crystal & case & theory & remark & result \\
\hline
alpha-gallium nitride & defect pair of a Ca substitutional on Ga and Be at an interstitial site, net charge +1 e & r2SCAN & such values missed their lab check, which had only other elements & initial-state Ga 2p core-level binding-energy shift relative to the perfect crystal, averaged over 2 atoms 2.0 Å from the defect center 0.97 eV; initial-state Ga 2p BE shift vs. pristine bulk (one atom, 2.2 Å from defect center) 0.63 eV; initial-state Ga 2p core-level binding-energy shift relative to the perfect crystal, averaged over 2 atoms 3.8 Å from the defect center 0.77 eV; initial-state Ga 2p BE shift vs. pristine bulk (one atom, 3.9 Å from defect center) 1.13 eV \\
β-gallium oxide & Pb substitutional on Ga, q = -1, 6-fold coordinated Ga site, host Ga–O bond lengths 1.94–2.07 Å & r2SCAN & such values missed their lab check, which had only other elements & initial-state Ga 2p core-level binding-energy shift relative to the perfect crystal, averaged over 2 atoms 3.1 Å from the defect center -0.43 eV; initial-state Ga 2p core-level binding-energy shift relative to the perfect crystal, averaged over 2 atoms 3.2 Å from the defect center -0.27 eV; gallium 2p initial-state chemical shift in binding energy, referenced to the perfect lattice and averaged over the 2 atoms in the lower-valued of 2 distinct sets lying 3.3 Å from the centre of the defect -0.39 eV; initial-state Ga 2p core-level binding energy shift relative to the pristine crystal for an atom 3.3 Å from the defect center (higher value of 2 inequivalent site types at that distance) -0.28 eV; initial-state Ga 2p BE shift vs. pristine bulk (one atom, 3.4 Å from defect center) -0.44 eV \\